First-principles data

rev-vdW-DF2 run on surface reaction W(N(CH3)2)_ads → W_ads + N(CH3)2_ads on W(110) (remark: this method puts whole depositions too far uphill) finished: reaction energy E_rxn, non-interacting separate adsorbates = -0.12 eV